## NiIrTi2Si2 (P21/m, #11)
PBE results
D(E) averaged from about 0.4 eV below to about 0.4 eV above EF: 0.674 states/eV per atom

## SnAuLi (P63/mmc, #194), Cd_Au center, dopant: Cd, 8.33%
PBE results
D(E) averaged from about 0.4 eV below to about 0.4 eV above EF: 0.271 states/eV per atom